DFT results

O-site F dopant in a-InGaZnO4 (3 K/ps quench), O position, pre-defect bond distances (Å): 1.88 (Ga), 2.02 (Zn), 2.10 (Zn), 2.29 (In); r²SCAN (remark: a learned potential made the glass; not checked against measurements; one site in one model; in a larger cell the conduction band may take its electrons; the ion has left its site, so it's more like an interstitial near a neutral vacancy); E_CBM - E(+/−): -0.94 eV